Q: What does HSE06, as a correction to r²SCAN+rVV10 give for the (101) Cu2ZnGeTe2Se2 surface (space group C2, monoclinic)?
A: The ionization energy (HSE06) is 5.43 eV and the depth of the HSE06 conduction band minimum below the vacuum level is 4.71 eV.

Q: What does the study of doping limits (r²SCAN, against HSE06's band edges) give for AgZn2InTe4 (space group I-4)?
A: The p-type doping limit above the VBM is 0.22 eV and the E_C − E_F at the n-type doping limit is 0.171 eV.

Q: What does r2SCAN give for Mn5Co6Ga (space group Cmmm)?
A: The elongation ratio of the Wulff shape is 1.02, the flatness of the minimum-surface-energy crystal shape is 1.02, the average surface energy of the equilibrium crystal shape is 2.25 J/m², the formation energy at a particle size of 5 nm is 0.052 eV per atom and the degree of sphericity of the equilibrium crystal habit is 0.96.

Q: What does r2SCAN give for the (01-11) Bi2FeO6 surface (space group P321, trigonal)?
A: The specific surface energy is 0.56 J/m².

Q: What does r2SCAN give for TlCu3S3 (space group Pm-3n)?
A: The mass density is 6.11 g/cm³, the signed distance to the hull of all other phases (positive above) is 4 meV per atom, the atomization energy per atom is 3.56 eV per atom and the electronic DOS g(E_F) is 0.64 per eV per atom.

In experiments on Ni2SiO4 (Fd-3m), the formation enthalpy is -328 kcal/mol (spinel, 298 K).
Q: What does HSE06 give for Ni2SiO4 (space group Fd-3m)?
A: The ΔH_f is -2.10 eV per atom.

Task: estimate the RPBE result for the (31-1) Rh2In5 surface (space group C2/m, monoclinic) (remark: on (31−1), nearest to Rh).
Answer: DFT-RPBE H2 dissociation barrier starting from the gas-phase molecule 0.302 eV

Q: What does r2SCAN give for the (110) CsYSe4 surface (space group P4/nbm, tetragonal)?
A: The specific surface energy is 0.39 J/m².

Experimentally, La3TaO7 (Cmcm) has a band gap of 4.6 eV (orthorhombic weberite).
Q: What does HSE06 give for weberite-type La3TaO7 (space group Cmcm, orthorhombic)?
A: The calculated E_gap is 5.09 eV.

Task: estimate the r2SCAN result for the (110) SrLaAuSi3 surface (space group Fmmm, orthorhombic).
Answer: specific surface energy 1.00 J/m²

Task: estimate the r²SCAN+rVV10 result for Ga4GeSb2Se (space group I-4, tetragonal).
Answer: shear modulus 35 GPa and Young's modulus of elasticity 88 GPa

Q: What does r2SCAN give for the (30-31) HfBe5 surface (space group P6/mmm, hexagonal)?
A: The specific surface energy is 2.87 J/m².